## Ti2ZnSi (P4/mmm, tetragonal)
DFT (PBEsol) results
bulk modulus B_0: 131 GPa

## Sb3ScSe2S2Te2 (Cm, monoclinic)
PET-OMat-S+D3(BJ) (machine-learned potential) results
bulk modulus B_0: 39 GPa

## NbW2B6 (R-3m, rhombohedral)
HISS results
bulk modulus B_0: 341 GPa

## In2Al2AsSb3 (P3m1, trigonal)
PET-MAD-S 1.6+D3(BJ) (machine-learned potential) results
bulk modulus B_0: 52 GPa

## MgCdHgZnSe4 (Pm)
MACE-MPA-0 (machine-learned potential) results
bulk modulus B_0: 44 GPa

## Ag2CuAsTe4 (I-4, tetragonal)
MACE-MPA-0 (machine-learned potential) results
bulk modulus B_0: 37 GPa

## NbRh2Cu (Fm-3m, cubic)
DFT (PBEsol) results
bulk modulus B_0: 242 GPa

## V3PtN (Pm-3m)
DFT (PBEsol) results
bulk modulus B_0: 273 GPa

## BaAgZnAl2 (Imm2, orthorhombic)
DFT (PBEsol) results
bulk modulus B_0: 56 GPa

## ZrWSe2Te2 (P2/m)
rVV10 results
bulk modulus B_0: 37 GPa

## YAl2S3 (P-3m1, trigonal)
r2SCAN meta-GGA results
bulk modulus B_0: 84 GPa

## ordered In0.5Al0.5S (C2/c, monoclinic)
DFT (PBEsol) results
bulk modulus B_0: 24 GPa

## ScTaO4 (P21/c, monoclinic)
DFT (PBEsol) results
bulk modulus B_0: 208 GPa

## PbNb2O6 (C2/m, monoclinic)
DFT (PBEsol) results
bulk modulus B_0: 95 GPa

## Ag2CuPbTe4 (I-42m, tetragonal)
SevenNet-l3i5 (machine-learned potential) results
bulk modulus B_0: 31 GPa

## Ta5Nb2 (R-3m)
DFT (PBEsol) results
bulk modulus B_0: 200 GPa